| Formula | Method | Remark | Result |
|---|---|---|---|
| tetragonal TaNi2(001)/trigonal Mg3Nb6O11(01-12) junction | r2SCAN+rVV10 | this method failed a lab check: work of separation | separation work 2.47 J/m² |
| cubic V(110)/tetragonal Ba2OTe(001) junction, lattice match 2 | r2SCAN+rVV10 | - | d_min (film–substrate) 2.79 Å; interface dipole barrier 3.03 eV |
| bilayer with LaOI on top of WSe2 | HSE06 with r2SCAN's spin-orbit shift | - | computed band gap of the bottom layer 1.72 eV; computed band gap of the top layer 4.50 eV |
| rhombohedral InBO3(10-11)/rhombohedral TeO3(01-12) junction | r2SCAN+rVV10 | - | separation work 1.75 J/m²; d_min (film–substrate) 1.91 Å; interface dipole barrier -1.12 eV |